Computed values

r2SCAN+U gives KMn2F5 (Cmmm) a bulk modulus B of 67 GPa. DFT-r2SCAN predicts that CeNiZn (P-62m) has a bulk modulus B of 87 GPa.